cubic HfK2TeO6 [No. 225], [001] axis strained uniaxially by +1.2%
functional: LDA
theoretical VBM–CBM gap: 2.30 eV

rhombohedral molybdenum diboride, pressurized to 10 GPa
functional: r2SCAN-L
theoretical VBM–CBM gap: 0.00 eV
expt.: MoB2 (hexagonal, P6/mmm) at ambient pressure: band gap 0 eV (metallic, no gap)

HfZrPt2Se4Te4 [Cm]
functional: SCAN+rVV10
theoretical VBM–CBM gap: 0.00 eV

In2TiF6 [C2/m]
functional: HSE06
theoretical VBM–CBM gap: 2.18 eV

SrBiF5 [C2/c]
functional: MS2
theoretical VBM–CBM gap: 4.64 eV

orthorhombic PbSr3O4 [No. 38], (100) in-plane biaxial strain of +3%
functional: HSE06
theoretical VBM–CBM gap: 2.82 eV

Ba2LaTaO6 [C2/m], -3% biaxial strain in the (001) plane
functional: MN12-SX
theoretical VBM–CBM gap: 5.03 eV

rhombohedral ScCsSe2 [No. 166], fixed CsScS2 cell
functional: HSE06
theoretical VBM–CBM gap: 1.92 eV

tetragonal BaCa2PBi [No. 99]
functional: DD-r2SCANH
theoretical VBM–CBM gap: 2.14 eV

reidite (ZrSiO4) [I41/a], +2.4% biaxial strain in the (001) plane
functional: DD-PBE0
theoretical VBM–CBM gap: 6.43 eV
expt.: unstrained ZrSiO4 (amorphous): band gap 6.0 eV

orthorhombic Rh2IrTa3Zr6 [No. 65]
functional: HSE06
theoretical VBM–CBM gap: 0.00 eV

monoclinic Pb5SrTe6 [No. 12]
functional: r2SCAN0
theoretical VBM–CBM gap: 2.36 eV